SnAgZr (P-62m, hexagonal) | DFT-LDA (remark: doubtful) | electronic density of states near the Fermi level (within about 0.2 eV): 0.590 states/eV per atom
In3Mg (Pm-3m, cubic) | GW (G0W0@PBE) | electronic density of states near the Fermi level (within about 0.2 eV): 0.405 states/eV per atom
InMg5Ag4 (P4/mmm, tetragonal) | DFT (PBEsol) | electronic density of states near the Fermi level (within about 0.2 eV): 0.285 states/eV per atom
ZnN (F-43m, cubic), on the lattice of CoN | r2SCAN meta-GGA | electronic density of states near the Fermi level (within about 0.2 eV): 0.594 states/eV per atom | mean Fermi velocity ⟨v_F⟩: 5.579 10⁵ m/s
NiAs-type TiSb (P63/mmc) | DFT-LDA | electronic density of states near the Fermi level (within about 0.2 eV): 0.868 states/eV per atom
RuLaSr2O6 (P4/mmm, tetragonal) | MVS (remark: doubtful) | electronic density of states near the Fermi level (within about 0.2 eV): 0.235 states/eV per atom | spin polarization around the Fermi energy: -14.02 %
Y2PdAu3Ga4 (P-4m2) | AM05 | electronic density of states near the Fermi level (within about 0.2 eV): 0.473 states/eV per atom
MnHf2 (I4/mmm, tetragonal), on the lattice of Ta2Mn | HSEsol+SOC | electronic density of states near the Fermi level (within about 0.2 eV): 0.669 states/eV per atom | mean Fermi velocity ⟨v_F⟩: 4.530 10⁵ m/s